{"formula": "single Y atom adsorbed on Al(100)", "xc": "transition-state theory on r2SCAN+rVV10", "remark": "this method missed its lab check on barriers; the prefactor is assumed, and may be tenfold off", "adatom-surface atom exchange rate per path at 25 °C [s⁻¹]": 590000, "adatom-surface atom exchange rate per path at 100 °C [s⁻¹]": 1.3e+07, "adatom-surface atom exchange rate per path at 250 °C [s⁻¹]": 4.2e+08, "adatom-surface atom exchange rate per path at 400 °C [s⁻¹]": 2.9e+09}